DFT results

Within ωB97X-D3(BJ), gaseous HOI⁻ (doublet, anion of: hypoiodous acid) is found to have a O-H distance of 0.966 Å, a O-I distance of 2.573 Å and a H-O-I angle of 87 degrees.

the transition structure for PtH(CH$_{3}$O)(CH$_{3}$)$_{2}$ formation from Pt(CH$_{3}$)$_{2}$ and CH$_{3}$OH by gas-phase oxidative addition (on the singlet potential energy surface) was studied in ωB97X-D3(BJ), where its O-H distance (breaking bond) equals 1.59 Å, its O-H Mayer bond order (breaking bond) equals 0.21, its Pt-O distance (forming bond) equals 2.08 Å, its Pt-O Mayer bond order (forming bond) equals 0.49, its Pt-H distance (forming bond) equals 1.54 Å and its Pt-H Mayer bond order (forming bond) equals 0.78.